First-principles data

Nb₄Mo₃Cr(110) (No. 123), 9.0 Å film by HSE12 => work function Φ 4.51 eV
Ta₃Pd(100) (No. 65), 10.3 Å film by DFT (PBEsol) => electronic DOS in a window of about ±0.2 eV centered on the Fermi energy 0.998 states/eV per atom
PtNi3 (Cmmm), neutral Ni vacancy (site 2 of 3), 32-atom cell by r2SCAN meta-GGA => average displacement of first-nearest-neighbor atoms away from the defect site -0.019 angstrom, max. displacement of host atoms 0.054 angstrom
YScAgZn(110) (No. 216), 4.9 Å film by AM05 (remark: doubtful: it includes the strain energy of another functional's geometry) => γ_surf 1.30 J/m2
NbNiTe₅ (No. 63) by HSEsol => electronic DOS in a window of about ±0.4 eV centered on the Fermi energy 0.259 states/eV per atom
Nb₃W₁₃ (No. 38) by SG4 (remark: doubtful: it includes the strain energy of another functional's geometry) => heat of formation -0.04 eV atom⁻¹
Au5GaSn4 (P1), As substituting for Sn (site 2 of 4), 1 in 12 by r2SCAN+SOC => electronic DOS in a window of about ±0.4 eV centered on the Fermi energy 0.381 states/eV per atom
CsAu2P (Cmcm) by r2SCAN meta-GGA (remark: doubtful) => electron band mass 0.23 m0
CaCu₂GeS₄(100) (No. 121), 8.7 Å film by r2SCAN+rVV10 => ionisation energy 5.09 eV
NbCrSi (P-62m), (10-10) surface, 17.1 Å film by DFT (PBEsol) => electronic DOS in a window of about ±0.2 eV centered on the Fermi energy 0.617 states/eV per atom, spin polarization ratio near the Fermi energy -1.53 %, maximum spin magnetic moment on a single atom 1.700 μB
NbW₃Mo₈ (No. 65) by HISS => electronic DOS in a window of about ±0.4 eV centered on the Fermi energy 0.372 states/eV per atom
Ac₄Cu₃AgO₄SeS₃ (No. 8) by HSE06 hybrid DFT => calculated Eg 2.46 eV
ordered PbSe₀.₇₅Te₀.₂₅(100) (No. 44), 12.4 Å film by PET-MAD-S 1.6 (machine-learned potential) => γ_surf 0.16 J/m2
SrPb₂Zr₃F₁₈ (No. 71) by HSE06 hybrid DFT => calculated Eg 7.14 eV
Ba5Zn4Ga (P4/mmm) by MACE-MPA-0 (machine-learned potential) => volume per atom 34.6 Å³/atom
YSc₂Sb₃ (No. 139) by r2SCAN meta-GGA => volume per atom 27.0 Å³/atom